We ran HSEsol on the (001) surface plane of zirconium platinum germanide ZrPtGe (Pnma) (film 3.8 angstroms in thickness) and found that its DOS within ~0.2 eV of EF is 0.670 states/eV per atom.
When the (10-10) surface of Sc2FeCo3 (P63/mmc) (8.4 Å film) is calculated with HSE, the DOS within ~0.2 eV of EF is 0.317 states/eV per atom, the DOS spin polarization near EF is 21.18 % and the maximum local spin moment is 2.983 Bohr magnetons.
When the zirconium oxide Zr2O (P-3m1) is calculated with MS-PBEl, the DOS within ~0.2 eV of EF is 0.302 states/eV per atom and the mean Fermi velocity ⟨vF⟩ is 5.386 10⁵ m/s.
We ran AM05 on the (010) surface plane of Au3InSbBi (P2_1/m) (film 8.2 angstroms in thickness) and found that its DOS within ~0.2 eV of EF is 0.335 states/eV per atom.